EDIP (force field) gives 21R-SiC in R3m (+1.5% biaxial strain in the (11-20) plane) a strain energy per atom of 7.050 meV atom⁻¹ and a mean in-plane stress (negative in compression) of 7.139 GPa.
DFT-PBEsol predicts that GaAl5PAs5 in Cm (on the lattice of InAl5PAs5) (remark: doubtful) has a CBM effective mass of 0.33 m₀.
PBE+D3(BJ) predicts that NbWSe3Te in P3m1 (+0.75% biaxial strain in the (0001) plane) has a mean atomic volume of 21.7 Å³/atom.
r2SCAN+D3(BJ) gives LaYAl2O6 in R32 (+3.6% uniaxial strain along [11-20], other dimensions held) (remark: doubtful: the cells may differ in a second way, such as a distortion that only some of them made, so their differences needn't come from the stated change) a CBM effective mass of 1.12 m₀.
SevenNet-l3i5 (machine-learned potential) predicts that AlGaN2 in P4/mmm has a G_Hill of 122.0 GPa, a VRH-averaged elastic modulus E of 314.2 GPa, a single-crystal elastic constant C11 of 485.6 GPa, a single-crystal elastic constant C12 of 58.98 GPa, a single-crystal elastic constant C13 of 205.6 GPa and a single-crystal elastic constant C33 of 311.9 GPa.
DFT (LDA) predicts that a sheet of MnFeSSe (remark: doubtful) has an electronic density of states near the Fermi level (within about 0.2 eV) of 0.709 states/eV per atom, a spin polarization near the Fermi level of -34.71 % and a largest local spin magnetic moment μ_spin of 1.989 μ_B.
DFT-PBEsol predicts that Cr3NaN in P-4m2 has a heat of formation of 0.34 eV atom⁻¹.
DFT-PBE predicts that InGaAl2As2Sb2 in Pm has a mean atomic volume of 28.2 Å³/atom.
DFT-PBE gives Ru3PtIrSi5 in P4mm a ρ_calc of 10.40 g/cm^3, an average nearest-neighbor distance of 2.559 Å, a unit-cell edge length a of 2.950 Å, a lattice constant c of 15.25 Å and an average nearest-neighbor distance at the 14-coordinate Ir site of 2.795 Å.
DFT-r2SCAN predicts that Zr4Hf3N7 in C2/m has a unit-cell edge length a of 14.05 Å, a cell parameter along the b axis of 3.217 Å, a lattice constant c of 7.909 Å, a ρ_calc of 10.02 g/cm^3, an average nearest-neighbor distance of 2.248 Å and a β (conventional cell) of 112.2 degrees.
DFT-PBEsol predicts that luzonite-type InGa3P4 in P-43m has a heat of formation of -0.33 eV atom⁻¹.
PBEsol+U gives Pb2SnTiO6 in R3m a directionally averaged hole effective mass (harmonic mean) of 0.753 m₀.
DFT-PBEsol predicts that FeAuGa2 in P4/mmm has a heat of formation of -0.11 eV atom⁻¹.
DFT-PBEsol predicts that HfZrN2 in C2/m (+1.6% biaxial strain in the (010) plane) has a distance from Zr to its farthest first-shell neighbor of 2.329 Å and a strain along the (010) plane normal of -1.053 %.
HSE06@PBE gives B1 GaN (+1.6% uniaxial strain along [111], other dimensions held) a calculated direct band gap of 3.144 eV. Experiment gives unstrained GaN (P63mc) a band gap of 3.39 eV (bulk).
DFT-PBEsol gives Ca3PSb in P3m1 (at 2 GPa) a unit-cell edge length a of 4.855 Å, a lattice constant c of 6.773 Å, a ρ_calc of 3.279 g/cm^3, an average nearest-neighbor distance of 2.926 Å and a mean first-shell distance at the Ca site of 3.245 Å.